clean Cu(111), pyrrole adsorbed, cell footprint 0.88 nm² / r2SCAN+rVV10 / shortest distance from the molecule's C to the surface's Cu 2.63 Å / net Bader charge of the adsorbed molecule 0.11 e
CH3CH(CH3)OH adsorbed on Rh(111) precovered with 3.0 PF3 per nm², 1.01 nm² cell / rev-vdW-DF2 (remark: this method missed its lab check on clean surfaces) / adsorption energy (negative if bound) -0.99 eV / change in adsorption energy from the clean surface (positive if weaker) -0.17 eV
AlH2(CH2CHCH2) on Al/Co-terminated CoAl(110) / rev-vdW-DF2 (remark: some starts fell apart, so it may be short-lived) / shortest bond from adsorbate Al to surface Co 2.34 Å / shortest bond from adsorbate Al to surface Al 2.76 Å / shortest bond from adsorbate H to surface Co 1.53 Å / longest Al-C bond length within the adsorbate 2.54 Å / longest C-C bond length within the adsorbate 1.49 Å / Al-H bond length within the adsorbate 1.99 Å
Si(100)-(2×1), with one NH2 and one H on each dimer, and every NH2 on the same side of the row, band of the antisymmetric N-H stretch of NH2 bonded to Si (one mode per cell) at the reacting site after the step N-H* + SiMe3(NMe2) → N-SiMe3* + HNMe2, 1.2 nm² cell / GGA-PBEsol (remark: the product may have lower forms) / harmonic wavenumber 3470 cm-1
polar orthorhombic (Pca21) HfO2 with Ba on 6.25% of the cation sites and compensating vacancies on 3.12% of the O sites, stress-free, one quasi-random Hf30Ba2O62 cell / r²SCAN (remark: not checked against measurements) / lattice constant a 5.295 Å / lattice constant b 5.030 Å / lattice constant c 5.121 Å
Ru2Al3 (I4/mmm) / r2SCAN+SOC (remark: not checked against measurements) / ballistic conductance per area (across the (001) plane) 0.271 ×10¹⁵ S/m² / ballistic conductance per area (across the (100) plane) 0.485 ×10¹⁵ S/m² / ballistic conductance per area (across the (110) plane) 0.507 ×10¹⁵ S/m² / ballistic conductance per area (across the (101) plane) 0.478 ×10¹⁵ S/m² / ballistic conductance per area (across the (111) plane) 0.503 ×10¹⁵ S/m² / ballistic conductance per area (mean over all planes) 0.435 ×10¹⁵ S/m²
amorphous In-Ga-Zn oxide (In:Ga:Zn = 5:1:6), O atom (bonded to 2 In and 1 Ga; 3.99 Å from the defect) at an O vacancy holding two H (charge 0; as two H on metals; the missing O was bonded to 1 In and 3 Zn; nearest metals Zn at 1.9 Å, Zn at 1.9 Å, In at 2.1 Å, Zn at 2.2 Å and In at 3.6 Å) / r²SCAN (remark: not checked against measurements; a learned potential made the glass; with the core hole its sign may differ) / initial-state O 1s binding-energy shift (relative to its element's mean in the defect-free film) 0.06 eV / initial-state O 1s binding-energy shift (relative to the same atom without the defect) 0.11 eV
tetragonal (P42/nmc) Hf0.5Zr0.5O2 with Pb on 6.25% of the cation sites and compensating vacancies on 3.12% of the O sites, stress-free, one quasi-random Hf15Zr15Pb2O62 cell / r2SCAN+rVV10 (remark: not checked against measurements; the tetragonal cell is distorted, and is tetragonal only on average) / mean optical permittivity 4.98
the gas-phase dissociative ionization e⁻ + AsH2(NEtMe) → AsH2⁺ + NEtMe + 2 e⁻ / r2SCAN-D4//ωB97X-D3(BJ) (remark: not checked against measurements) / thermochemical threshold energy at 0 K 11.65 eV
monoclinic HfO2, aluminum incorporated on the hafnium sublattice complexed with nitrogen incorporated on the oxygen sublattice, charge +3, spin 1/2, on the O site with 3 Hf at a mean 2.08 Å, about C1 symmetry, nucleus: Hf with 7 O at 2.02 to 2.38 Å, 3.36 Å from the atom with the most spin / HSE06 / net spin on the atom (in its Voronoi cell) 0.004 electrons / net d spin on the atom (in its PAW sphere) 0.003 electrons
indium zinc oxide (amorphous, 1 In per 1 Zn), O atom (neighbours In at 2.09 Å (which has 5 O), In at 2.19 Å (6 O), In at 2.28 Å (6 O), In at 2.34 Å (5 O); 2.37 Å from the defect) at an O vacancy (charge +2; the missing O was bonded to 3 In and 1 Zn; nearest metals Zn at 2.1 Å, In at 2.2 Å, In at 2.5 Å, In at 2.7 Å and Zn at 3.4 Å) / r2SCAN with half a core hole (remark: such values missed their lab check; a learned potential made the glass) / shift of the onset of the O K-edge absorption (relative to the same atom without the defect) -0.15 eV / shift of the centroid of the O K-edge absorption (relative to the same atom without the defect) -0.06 eV
SiO2 (amorphous, low density), one He atom, at the bottleneck of one simulation cell, centered 2.83 Å from the nearest atom of the unperturbed glass, shortest guest–host contact He···O 2.85 Å / rev-vdW-DF2 on r2SCAN+rVV10 geometries (remark: not checked against measurements; the glass is a bond-switching model; what the saddle joins is unconfirmed) / barrier to permeation (highest point of the easiest path through the glass, relative to the free gas) -0.03 eV / barrier to diffusion (highest point of the easiest path through the glass, relative to the lowest site) 0.02 eV
bilayer of a-Al2O3 on top of a-In3GaZn2O8, Ga atom (bonded to 5 O at 1.85 to 2.01 Å; 1.9 Å from the defect's centre; 0.8 Å into the amorphous In3GaZn2O8 from the interface) at an O vacancy (charge +2; 0.1 Å into the amorphous In3GaZn2O8 from the interface) in a stack / HSE06 (remark: one small model of the interface; includes a wider rearrangement of the stack; atoms move off their sites) / intrinsic-atomic-orbital (IAO) charge of Ga (ground state) 1.12 e
clean silicon-terminated germanium (001) surface, 2×1, reaction PH3(g) → PH2* + H* (dissociative adsorption) at the two atoms of one dimer (bare Si and bare Si), cell cross-section 2.56 nm² parallel to the surface / r2SCAN+rVV10 / zero-point correction to the activation barrier (from the adsorbed state) -0.10 eV / zero-point correction to the transition-state energy (relative to the separated reactants) 0.00 eV / zero-point correction to the adsorption energy before reaction 0.10 eV / zero-point correction to the reaction energy (from the separated reactants to the product) 0.06 eV
first intermediate in the aqueous cleavage of the Si-Si bond of SiH(OSiH3)(SiH3)-SiH3 (a cluster model of silicon's native oxide) by HF2⁻, 3 further explicit waters, etchant at 1 mol/L, associative path; at this point: adduct / ωB97M-V/SMD//B3LYP-D4 / Si-Si Wiberg bond order (bond to the leaving group) 0.95 / intrinsic atomic orbital charge on the central Si 0.72 e / intrinsic atomic orbital charge on the leaving Si 0.33 e / Si-F Wiberg bond order (new bond) 0.32
GaN, magnesium interstitial, charge state +2, free-carrier scattering neglected, directionally averaged / PBEsol (partly with r2SCAN force constants) + T-matrix and Boltzmann transport (remark: the same calculation in r2SCAN missed its lab check on dopants that give free carriers; the defect's scattering is probably a little low) / lattice thermal conductivity at 300 K (1e17 defects/cm³) 224 W/(m K) / lattice thermal conductivity at 300 K (1e18 defects/cm³) 220 W/(m K) / lattice thermal conductivity at 300 K (1e19 defects/cm³) 190 W/(m K) / lattice thermal conductivity at 300 K (1e20 defects/cm³) 115 W/(m K) / lattice thermal conductivity at 300 K (1e21 defects/cm³) 53.2 W/(m K)
reaction AlH2(N(CH3)3)* → AlH(N(CH3)3)* + H* on Al-terminated θ-CuAl2(001) / rev-vdW-DF2 (remark: this method missed its lab check; the surface itself rearranges) / activation barrier from the adsorbed reactant 0.53 eV
amorphous InGaZnO4 generated with a cooling rate of 3 K/ps, In atom (neighbours O at 2.06, 2.15, 2.17, 2.18, 2.42 and 2.50 Å; nearest metal In at 3.11 Å; 3.95 Å from the defect) at an O vacancy (charge +1; the missing O was bonded to 2 In, 1 Ga and 1 Zn; nearest metals Ga at 1.5 Å, Zn at 2.0 Å, In at 2.1 Å, In at 2.6 Å and Zn at 3.3 Å) / HSE06 on r2SCAN geometries (remark: a learned potential made the glass; this form is never the stable one in HSE06) / net s spin on the atom (in its PAW sphere) 0.004 electrons / net p spin on the atom (in its PAW sphere) 0.002 electrons / net d spin on the atom (in its PAW sphere) 0.002 electrons
elementary step Ti(CH3)Br3* + * → TiBr3* + CH3* on Al-terminated Al3Ti(110) / RPBE//rev-vdW-DF2 (remark: this method puts whole depositions too far uphill; the program warned about an electronic state) / reaction energy (each species adsorbed separately) 0.02 eV
clean Mo(110), reaction GaMe3 → GaMe2* + Me* (GaMe3 = trimethylgallium) at a full inhibitor layer of aniline (bound by aniline → C6H6N* + ½ H2; 2.6 per nm²), 10 Pa gas pressure, 1.54 nm² cell / transition-state theory on optB88-vdW//r2SCAN+rVV10 (remark: not checked against measurements; an unconfirmed saddle; its electronic state is in doubt; the inhibitors move aside, over an unknown barrier; with estimated vibrations) / log10 of the rate constant of the reaction from the adsorbed state in s⁻¹ (250 °C) -8.0
the gas-phase reaction H2 → 2 H / PBE0-D3(BJ) (remark: not checked against measurements) / reaction enthalpy at 298 K 414.9 kJ/mol / reaction entropy at 298 K and 1 bar 99 J/(mol K)
oxygen vacancy in amorphous In–Ga–Zn–O (In:Ga:Zn = 1:2:1), independent structural model 5 with 171 atoms / r²SCAN (remark: a learned potential made the glass; not checked against measurements) / mean energy over all O sites, relative to the most stable form found (charge +2, each only locally relaxed) 1.55 eV / standard deviation of the energy over all O sites (charge +2, each only locally relaxed) 0.67 eV
N at the Rh(111)/N-terminated TiN(111) coincidence interface, solute coverage 1 atom per 1.00 nm², 16:13 coincidence cell, 13.9° rotation, TiN strained -0.4% and -0.4% / RPBE (remark: not checked against measurements; an idealized interface, with no sites tried inside the TiN) / segregation energy from an interstitial site in bulk Rh (negative if bound) (most stable site) -0.53 eV
Ti on S's site in free-standing monolayer 2H-MoS2 / dielectric-dependent range-separated hybrid r2SCAN (remark: such values missed their lab check) / transition level above valence band (+1/0) 0.77 eV / transition level below conduction band (+1/0) 1.98 eV / transition level relative to the vacuum level (+1/0) -5.89 eV / transition level above valence band (0/-1) 2.46 eV / transition level below conduction band (0/-1) 0.30 eV / transition level relative to the vacuum level (0/-1) -4.20 eV
a-Si3N4 with 4.3 NH2/nm² and 4.3 NH/nm², reaction [C5H7O2]* + MoO2Cl2 → Cl* + [C5H7O2]MoO2Cl at a full inhibitor layer of acetylacetone (enol) (bound by Hacac + NH2* → C5H7O2* + NH3; 3.4 per nm²), cell footprint 1.16 nm² / rev-vdW-DF2//r2SCAN+rVV10 (remark: not checked against measurements; its edge-sharing tetrahedra may be unusually reactive; one patch of a glass that a learned potential made; the slab has a lower form) / reaction energy (from the separated reactants to the adsorbed products) 0.13 eV / reaction energy (from the separated reactants to the separated products) -0.02 eV
He + Zn system (two neutral atoms in free space), lowest-energy electronic solution found, vs. two non-interacting atoms / scalar-relativistic PBE0 (remark: not checked against measurements) / interaction energy (0.6 Å apart) 79.69 eV / interaction energy (0.7 Å apart) 48.95 eV / interaction energy (0.8 Å apart) 30.50 eV / interaction energy (0.9 Å apart) 19.33 eV / interaction energy (1 Å apart) 12.55 eV / interaction energy (1.1 Å apart) 8.409 eV
dissociative ionization of gas-phase SnF4(PH3) by electron impact to give SnF3(PH3)⁺ + F + 2e⁻ / r2SCAN-D4//ωB97X-D3(BJ) (remark: not checked against measurements) / thermochemical threshold energy at 0 K 12.41 eV
TiN(001)/amorphous Al2O3/TiN(001) with an excess of 5.2 O atoms nm⁻², Al atom (bonded to 1 H at 1.68 Å and 3 O at 1.74 to 1.80 Å; bonded to the added H; 2.8 Å into the amorphous Al2O3 from the electrode's outer plane) at H on O's site (1.8 Å into the amorphous Al2O3 from the electrode's outer plane) in a stack / r²SCAN (remark: one small model of the interface; the stack has a lower, rebuilt form) / Bader charge of Al (ground state) 2.54 e / gain of electrons on the atom with a core hole (in the bands within about 1 eV of the Fermi level) 0.01
O vacancy near the interface of SiO2 on relaxed Si0.25Ge0.75(001), 0.1 Å into the Si0.25Ge0.75 from interface 1, total charge 0, reaction: Si-Si + H2 → Si-H + H-Si / RPBE (remark: one path at one site in one model; the reactants have a lower arrangement; not checked against measurements) / forward barrier 1.53 eV / reaction energy (final less initial state) -0.02 eV
the reaction Ir(EtCp)(cod)* → Ir(cyclo[CH2CH2CHCHCH2CHCHCH])(EtCp)* + H* on Al/Ir-terminated IrAl(110) precovered with 4.5 Al per nm², 1.79 nm² cell, cod: 1,5-cyclooctadiene / r2SCAN+rVV10//rev-vdW-DF2 (remark: the same calculation in rev-vdW-DF2 missed its lab check on clean surfaces' barriers) / activation barrier from the adsorbed reactant 0.87 eV / energy of the transition state relative to the gas-phase reactant -2.27 eV
NiCl2(10-14), reaction Ni* + 2 Cl* + 2 Hacac(g) → Ni vacancy + Ni(acac)2(g) + 2 HCl(g) at a top Ni atom (originally bonded to 5 Cl), 1.44 nm² cell / RPBE//r2SCAN+rVV10 (remark: r2SCAN+rVV10 missed its lab check on which materials etch; another spin state is close in energy; its electronic state is in doubt) / overall reaction energy per atom removed 1.08 eV
the reaction HI* + O* → OH* + I* on Al/Sc-terminated Al3Sc(111) / optB88-vdW//rev-vdW-DF2 (remark: the same calculation in rev-vdW-DF2 missed its lab check) / activation barrier from the separately adsorbed reactants 0.20 eV